{"compound": "GdOCl", "space_group": "P4/nmm", "system": "(100) surface, 7.8 Å film", "method": "PBEsol", "⟨dNN⟩ [Å]": 2.412, "slab thickness between the outermost nuclei [Å]": 5.995, "shortest interatomic contact [Å]": 2.154}
{"compound": "Al5Pt4Rh", "space_group": "P4/m", "system": "(110) facet, d_slab = 19.1 Å", "method": "r2SCAN", "⟨dNN⟩ [Å]": 2.565, "slab thickness between the outermost nuclei [Å]": 17.88, "shortest interatomic contact [Å]": 2.487}
{"compound": "Co2IrNi", "system": "(11-20)-oriented film, thickness ~8 Å, Ru replacing the outermost Co atoms", "method": "PBEsol", "⟨dNN⟩ [Å]": 2.434, "thickness t measured between outermost atomic centres [Å]": 6.506, "shortest interatomic distance between a substituted site and the remainder of the film [Å]": 2.434}
{"compound": "ScRhAs", "space_group": "Pnma", "system": "(001) surface, 15.0 Å film", "method": "r2SCAN", "⟨dNN⟩ [Å]": 2.567, "slab thickness between the outermost nuclei [Å]": 13.74, "shortest interatomic contact [Å]": 2.399}
{"compound": "Ir2MgZn6", "space_group": "R-3m", "system": "(11-20) facet, d_slab = 10.9 Å", "method": "r2SCAN", "⟨dNN⟩ [Å]": 2.490, "slab thickness between the outermost nuclei [Å]": 9.809, "shortest interatomic contact [Å]": 2.384}
{"compound": "CuIrSrZn", "space_group": "R3m", "system": "(11-20) facet, d_slab = 6.4 Å", "method": "r2SCAN", "⟨dNN⟩ [Å]": 2.573, "slab thickness between the outermost nuclei [Å]": 4.492, "shortest interatomic contact [Å]": 2.436}
{"compound": "MnN3SrZr", "system": "(110)-oriented film, approximately 9 Å thick, indexed in the ordered unit cell, with Ca on the outermost Sr sites", "method": "PBEsol", "⟨dNN⟩ [Å]": 1.998, "thickness t measured between outermost atomic centres [Å]": 8.297, "shortest interatomic distance between a substituted site and the remainder of the film [Å]": 2.349}
{"compound": "MnSi2VY", "space_group": "I-4m2", "system": "(100) facet, d_slab = 7.6 Å", "method": "PBEsol", "remark": "doubtful", "⟨dNN⟩ [Å]": 2.485, "slab thickness between the outermost nuclei [Å]": 6.045, "shortest interatomic contact [Å]": 2.329}
{"compound": "V5RhPt4", "space_group": "P4/mmm", "system": "(110) surface, 3.8 Å film", "method": "r2SCAN", "⟨dNN⟩ [Å]": 2.517, "slab thickness between the outermost nuclei [Å]": 1.851, "shortest interatomic contact [Å]": 2.460}
{"compound": "GaRu2V2", "space_group": "Cmcm", "system": "(110) facet, d_slab = 5.9 Å", "method": "r2SCAN", "⟨dNN⟩ [Å]": 2.401, "slab thickness between the outermost nuclei [Å]": 5.332, "shortest interatomic contact [Å]": 2.297}
{"compound": "Al5BaNiPt", "space_group": "Imm2", "system": "(100) facet, d_slab = 6.2 Å", "method": "r2SCAN", "⟨dNN⟩ [Å]": 2.559, "slab thickness between the outermost nuclei [Å]": 4.675, "shortest interatomic contact [Å]": 2.345}
{"compound": "I2KTl", "space_group": "R-3m", "system": "(11-20) facet, d_slab = 7.4 Å", "method": "HSE06", "⟨dNN⟩ [Å]": 3.484, "slab thickness between the outermost nuclei [Å]": 4.911, "shortest interatomic contact [Å]": 3.393}
{"compound": "CrClBr2", "space_group": "C2/m", "system": "sheet, 2 layers", "method": "r²SCAN+rVV10", "⟨dNN⟩ [Å]": 2.426, "thickness t measured between outermost atomic centres [Å]": 9.001, "mean interlayer spacing ⟨d⟩ [Å]": 6.121}
{"compound": "AuMg4PdPt2", "space_group": "R-3m", "system": "(10-10) facet, d_slab = 6.5 Å", "method": "r2SCAN", "⟨dNN⟩ [Å]": 2.644, "slab thickness between the outermost nuclei [Å]": 5.239, "shortest interatomic contact [Å]": 2.503}
{"compound": "Sc2RhGa3", "space_group": "P63/mmc", "system": "(10-10) surface, 9.1 Å film", "method": "r2SCAN", "⟨dNN⟩ [Å]": 2.689, "slab thickness between the outermost nuclei [Å]": 7.919, "shortest interatomic contact [Å]": 2.547}
{"compound": "rock-salt tin monoselenide", "system": "(110) facet, d_slab = 14.7 Å", "method": "PBEsol", "⟨dNN⟩ [Å]": 2.862, "slab thickness between the outermost nuclei [Å]": 12.37, "shortest interatomic contact [Å]": 2.808}